Computed values

Q: What does r²SCAN give for La16Al13 (P-62m)?
A: The DOS at the Fermi level is 0.71 per eV per atom.

Task: estimate the HSE result for NiLaPoO6 (C2).
Answer: calculated minimum direct energy gap 2.66 eV and calculated electronic band gap E_g with SOC included 2.55 eV

Q: What does HSE give for FeLuSr3O6 (R-3c)?
A: The calculated minimum direct energy gap is 3.43 eV.

Task: estimate the r²SCAN result for BaIrZn2Ga (P4/mmm).
Answer: average volume per atom 23 Å³ per atom

Task: estimate the r²SCAN result for AlZn4Mg (Immm).
Answer: DOS at the Fermi level 0.28 per eV per atom

Q: What does r²SCAN give for Cu2Ta3N (P4132)?
A: The nearest-neighbour bond length d(Ta–N) is 2.15 Å and the NN Cu–Cu separation is 2.54 Å.

Q: What does r²SCAN give for Ba5Pt2O9(O2) (C2/c)?
A: The Pugh's ratio B/G is 2.45, the longitudinal wave speed c_L is 4.32 km/s, the v_t is 2.22 km/s, the mean sound speed is 2.49 km/s, the Debye temperature is 296 K and the amorphous limit of the lattice thermal conductivity is 0.78 W/(m K).

Task: estimate the r2SCAN+rVV10 result for MgLiRbPo2 (I-4m2).
Answer: modulus of the lithium nuclear quadrupole coupling e²Qq/h 0.011 MHz, frequency of the uppermost Li NQR line 0.006 MHz, principal EFG component V_zz at the Mg site 0.25 ×10²¹ V/m², EFG asymmetry (Mg) 0.00, modulus of the magnesium nuclear quadrupole coupling e²Qq/h 1.22 MHz and frequency of the uppermost Mg NQR line 0.365 MHz